Computed values

When rhombohedral LaYAl2O6 in R32 is calculated with GW (G₀W₀@PBE), the computed direct band gap is 6.970 eV.
We ran PBEsol on CuTaS3 in Pnma (+1.2% biaxial strain in the (001) plane) and found that its directional harmonic mean hole mass ⟨1/m_h*⟩⁻¹ is 1.146 m_e, its E_strain is 1.870 meV atom⁻¹ and its direction-averaged in-plane stress σ_ip (positive for tension) is 1.398 GPa.
When monoclinic NbW3Se6Te2 in Pm (+0.8% uniaxial strain along [010]) is calculated with PBE+D3(BJ), the lattice constant a is 5.824 angstrom, the b-axis length is 3.399 angstrom, the cell parameter along the c axis is 12.96 angstrom, the calculated density is 8.893 g cm⁻³, the nearest-neighbor distance averaged over all atoms is 2.573 angstrom and the shortest bond length from Te to its first coordination sphere is 2.725 angstrom.
We ran revPBE on Cd2InN in Cmcm and found that its formation energy per atom is 0.36 eV/atom.
When monoclinic Hf2Nb2CN3 in Pm (+1.5% biaxial strain in the (001) plane) is calculated with r²SCAN, the volume is 11.6 Å3/atom.
We ran MACE-MPA-0 (machine-learned potential) on hexagonal SrLiSn in P63/mmc (+1.5% biaxial strain in the (0001) plane) and found that its volume is 29.7 Å3/atom.
When tetragonal Ca2SrSnF8 in P4mm is calculated with SevenNet-0+D3(BJ) (machine-learned potential), the volume is 15.3 Å3/atom.
We ran r²SCAN on Pb2VO4 in P42/mbc and found that its largest local spin magnetic moment μ_spin is 1.040 μB.